A Ga atom (bonded to 4 O; 3.73 Å from the defect) at interstitial H (charge +1; as a hydroxyl; nearest metals Zn at 2.6 Å, In at 2.6 Å, In at 2.7 Å, Ga at 3.3 Å and Ga at 3.6 Å) in low-density a-InGaZnO$_{4}$ (ρ = 4.75 g/cm³) was studied in r2SCAN (remark: such values missed their lab check; a learned potential made the glass; includes a lasting rearrangement of the glass; the sign means little, as η is near 1), where its gallium-71 quadrupolar coupling C_Q equals 6.5 MHz and its quadrupolar asymmetry equals 0.95. Within r2SCAN, a Ga atom (bonded to 4 O; to 5 O without the defect; 2.11 Å from the defect) at an O vacancy (charge +2; the missing O was bonded to 2 In, 1 Ga and 1 Zn; nearest metals Ga at 2.1 Å, In at 2.4 Å, In at 2.5 Å, Zn at 2.7 Å and In at 3.0 Å) in amorphous In-Ga-Zn oxide (In:Ga:Zn = 4:2:3) (remark: such values missed their lab check; a learned potential made the glass) is found to have a gallium-71 quadrupolar coupling C_Q of 18.2 MHz and a quadrupolar asymmetry of 0.74. A Ga atom (bonded to 4 O; 3.58 Å from the defect) at an O vacancy (charge 0; the missing O was bonded to 1 Ga and 2 Zn; nearest metals Ga at 1.6 Å, Zn at 1.7 Å, Zn at 1.8 Å, In at 3.0 Å and Ga at 3.4 Å) in amorphous multicomponent oxide with In, Ga and Zn cations in a mole ratio of 5:1:3 was studied in LAK on r²SCAN geometries (remark: such values missed their lab check; a learned potential made the glass), where its gallium-71 quadrupolar coupling C_Q equals 16.6 MHz. Within LAK on r²SCAN geometries, a Ga atom (bonded to 4 O at 1.81 to 1.92 Å) in am-Ga$_{2}$O$_{3}$ (undefected host, quenched structure no. 3) (remark: such values missed their lab check; a learned potential made the glass) is found to have a gallium-71 quadrupolar coupling C_Q of -19.8 MHz. Within HSE06 on r²SCAN geometries, a Ga atom (bonded to 4 O at 1.80 to 1.92 Å) (the higher in coupling of 2 such) in amorphous indium gallium oxide with an atomic In:Ga ratio of 3:1 (undefected host, quenched structure no. 3) (remark: such values missed their lab check; a learned potential made the glass) is found to have a gallium-71 quadrupolar coupling C_Q of 21.8 MHz. Within LAK on r²SCAN geometries, a Ga atom (neighbours O at 1.82, 1.83, 1.85 and 1.98 Å; nearest metal In at 3.09 Å; 2.33 Å from the defect) at interstitial H (charge +1; as a hydroxyl; nearest metals Ga at 2.3 Å, Zn at 2.5 Å, In at 2.7 Å, Ga at 2.7 Å and Zn at 2.8 Å) in amorphous multicomponent oxide with In, Ga and Zn cations in a mole ratio of 2:1:1 (remark: such values missed their lab check; a learned potential made the glass) is found to have a gallium-71 quadrupolar coupling C_Q of 25.6 MHz and a quadrupolar asymmetry of 0.23. Within LAK on r²SCAN geometries, a Ga atom (bonded to 4 O; to 5 O without the defect; 3.73 Å from the defect) at interstitial H (charge -1; as H on metal; nearest metals Ga at 1.6 Å, Ga at 2.4 Å, Zn at 2.5 Å, Zn at 3.0 Å and In at 3.5 Å) in amorphous multicomponent oxide with In, Ga and Zn cations in a mole ratio of 2:2:1 (remark: such values missed their lab check; a learned potential made the glass; usually not the lowest form at this charge; includes a lasting rearrangement of the glass; the sign means little, as η is near 1) is found to have a gallium-71 quadrupolar coupling C_Q of -14.3 MHz. Within r2SCAN, a Ga atom (bonded to 4 O; to 5 O without the defect; 2.19 Å from the defect) at an O vacancy holding one H (charge +1; as H on metal; the missing O was bonded to 2 In, 1 Ga and 1 Zn; nearest metals In at 1.8 Å, Zn at 2.2 Å, Ga at 2.2 Å, In at 2.5 Å and Zn at 3.4 Å) in amorphous multicomponent oxide with In, Ga and Zn cations in a mole ratio of 1:3:6 (remark: such values missed their lab check; a learned potential made the glass; includes a lasting rearrangement of the glass) is found to have a gallium-71 quadrupolar coupling C_Q of 29.5 MHz and a quadrupolar asymmetry of 0.40. A Ga atom (bonded to 4 O; to 5 O without the defect; 3.77 Å from the defect) at interstitial H (charge -1; as H on metal; nearest metals Zn at 1.6 Å, Zn at 1.6 Å, Zn at 2.6 Å, Zn at 2.8 Å and Zn at 3.5 Å) in amorphous gallium zinc oxide with an atomic Ga:Zn ratio of 1:2 was studied in r2SCAN (remark: such values missed their lab check; a learned potential made the glass; usually not the lowest form at this charge; includes a lasting rearrangement of the glass), where its gallium-71 quadrupolar coupling C_Q equals -15.1 MHz and its quadrupolar asymmetry equals 0.32. A Ga atom (bonded to 5 O; 3.82 Å from the defect) at an O vacancy holding one H (charge -1; as H on metal; the missing O was bonded to 1 Ga and 2 Zn; nearest metals Zn at 1.6 Å, Zn at 1.7 Å, Zn at 2.1 Å, Zn at 2.2 Å and Zn at 3.3 Å) in amorphous In-Ga-Zn oxide (In:Ga:Zn = 1:1:4) was studied in HSE06 on r²SCAN geometries (remark: such values missed their lab check; a learned potential made the glass; it may ionize in a larger cell; metals trap two of the electrons, and in HSE06 such forms are almost never as stable as charge +1; includes a lasting rearrangement of the glass), where its gallium-71 quadrupolar coupling C_Q equals 11.5 MHz. A Ga atom (bonded to 4 O; 3.18 Å from the defect) at interstitial H (charge +1; as a hydroxyl; nearest metals Ga at 2.3 Å, Zn at 2.4 Å, Ga at 2.5 Å, Zn at 2.7 Å and Ga at 2.9 Å) in amorphous multicomponent oxide with In, Ga and Zn cations in a mole ratio of 1:2:1 was studied in HSE06 on r²SCAN geometries (remark: such values missed their lab check; a learned potential made the glass), where its gallium-71 quadrupolar coupling C_Q equals -25.7 MHz. A Ga atom (bonded to 4 O; 3.32 Å from the defect) at interstitial H (charge +1; as a hydroxyl; nearest metals Ga at 2.4 Å, Ga at 2.4 Å, Ga at 2.7 Å, Ga at 2.8 Å and Ga at 3.0 Å) in amorphous indium gallium oxide with an atomic In:Ga ratio of 1:2 was studied in HSE06 on r²SCAN geometries (remark: such values missed their lab check; a learned potential made the glass; includes a lasting rearrangement of the glass), where its gallium-71 quadrupolar coupling C_Q equals -17.9 MHz. Within LAK on r²SCAN geometries, a Ga atom (bonded to 5 O; to 4 O without the defect; 2.58 Å from the defect) at interstitial H (charge -1; as H on metal; nearest metals In at 1.9 Å, In at 2.0 Å, Ga at 2.6 Å, In at 2.9 Å and Ga at 3.4 Å) in amorphous indium gallium oxide with an atomic In:Ga ratio of 1:1 (remark: such values missed their lab check; a learned potential made the glass; usually not the lowest form at this charge; includes a lasting rearrangement of the glass) is found to have a gallium-71 quadrupolar coupling C_Q of -9.9 MHz. Within LAK on r²SCAN geometries, a Ga atom (bonded to 4 O; 2.86 Å from the defect) at an O vacancy holding one H (charge -1; as H on metal; the missing O was bonded to 2 Ga and 1 Zn; nearest metals Ga at 1.2 Å, Ga at 1.8 Å, Zn at 2.5 Å, Ga at 3.3 Å and Ga at 3.3 Å) in amorphous Ga-Zn oxide (Ga:Zn = 5:1) (remark: such values missed their lab check; a learned potential made the glass; metals trap two of the electrons, and in HSE06 such forms are almost never as stable as charge +1) is found to have a gallium-71 quadrupolar coupling C_Q of 28.3 MHz. A Ga atom (bonded to 4 O; 3.41 Å from the defect) at an O vacancy (charge 0; the missing O was bonded to 1 In and 2 Ga; nearest metals Ga at 1.5 Å, Ga at 1.6 Å, In at 2.3 Å, Zn at 3.1 Å and Ga at 3.4 Å) in amorphous In-Ga-Zn oxide (In:Ga:Zn = 1:1:2) was studied in LAK on r²SCAN geometries (remark: such values missed their lab check; a learned potential made the glass), where its gallium-71 quadrupolar coupling C_Q equals -4.1 MHz. Within LAK on r²SCAN geometries, a Ga atom (bonded to 4 O and 1 H; to 5 O without the defect; 1.87 Å from the defect) at an O vacancy holding one H (charge +1; as H on metal; the missing O was bonded to 3 Ga; nearest metals Ga at 1.9 Å, Ga at 2.1 Å, Ga at 2.3 Å, In at 3.0 Å and Ga at 3.4 Å) in amorphous indium gallium oxide with an atomic In:Ga ratio of 1:5 (remark: such values missed their lab check; a learned potential made the glass) is found to have a gallium-71 quadrupolar coupling C_Q of -28.6 MHz.